formula; system; method; minimum bond angle θ(Cl–Si–H) [°]; widest Cl–Si–H angle [°]
gaseous SiHCl2Br; name: bromodichlorosilane; ωB97X-D3(BJ); 109; 110